PBEsol0 gives Ti2SnPb3O9 in P4/mmm, tetragonal a calculated band gap of 3.64 eV.
DFT (PBE) gives Pb2Si4CGe5 in P3m1 a ΔEf of 0.43 eV/atom.
WC predicts that Sc2LuN3 in Immm, orthorhombic (+0.8% uniaxial deformation along [001]) has an E_strain of 0.913 meV/atom and a stress along the uniaxial loading direction (positive for tension) of 3.044 GPa.
SevenNet-l3i5 (machine-learned potential) gives FeSrCO2 in P4/mmm, tetragonal (under biaxial strain of +2.4% in the (100) plane, other dimensions fixed) an E_strain of 16.96 meV/atom and an average in-plane stress (tensile positive) of 8.853 GPa.
DFT (PBE) predicts that TaNbCo4 in F-43m (+2% uniaxial strain along [001]) has an average volume per atom of 12.7 Å3/atom.
r2SCAN meta-GGA gives Sn4S5Se3 in Cm, monoclinic (Cm atomic arrangement with 33% mixed pairs) (remark: doubtful) an orientationally averaged effective hole mass (harmonic average) of 0.611 mₑ.
DFT (PBE) predicts that CrHfN2 in P-6m2, hexagonal has a magnetization M of 0.45 μ_B/atom.
DFT (PBE) gives CsCrP2Se7 in C2 (-0.5% uniaxial strain along [100]) an average volume per atom of 31.8 Å3/atom.
DFT (PBE) gives Ni2Fe3 in P4/mmm, tetragonal (biaxial ε∥ = -2.4%, (001) plane) a near-Fermi-level density of states (DOS, window half-width ≈ 0.2 eV) of 0.677 states/eV per atom, a spin polarization near EF of -21.54 %, a largest on-site spin moment of 2.521 Bohr magnetons, an E_strain of 9.444 meV/atom and an average in-plane stress (tensile positive) of -6.140 GPa. When unstrained Fe0.6Ni0.4 (alloy, Fm-3m) is measured, the ordered moment is 2.44 μB (polycrystal, for Fe, 298 K, disordered, neutron scattering).
rSCAN predicts that rutile HfO2 in P42/mnm, tetragonal (biaxial ε∥ = +1.6%, (001) plane) has a conduction-band effective mass of 0.74 mₑ.
DFT (PBEsol) gives Th2CeO6 in Immm (+0.8% uniaxial strain along [001]) an average volume per atom of 14.0 Å3/atom.
DFT (PBEsol) gives Bi2ScAlO6 in C2/m a ΔEf of -2.19 eV/atom.
PBE+D3(BJ) gives InCuP2Se6 in P-31c, trigonal (biaxial ε∥ = +1.5%, (0001) plane) an E_strain of 3.571 meV/atom and an average in-plane stress (tensile positive) of 1.669 GPa.
r2SCAN meta-GGA gives HAuO2 in Pnma, orthorhombic (at a pressure of 10 GPa) (remark: doubtful) an enthalpy relative to the Pmn21 phase of -110.8 meV/atom.
PET-OMAD-S (machine-learned potential) gives AgPdAl2 in Fm-3m (remark: without LO-TO splitting) a maximum zone-center phonon frequency (no LO-TO splitting) of 249 cm⁻¹.
DFT (PBEsol) gives YHfC4 in Pmmm (-1% biaxial strain in the (001) plane) an a-axis lattice constant of 2.706 angstrom, a b-axis length of 3.578 angstrom, a c-axis length of 6.138 angstrom, a density of 8.813 g/cc, an average nearest-neighbor distance of 1.883 angstrom and a shortest Y nearest-neighbour distance of 2.706 angstrom.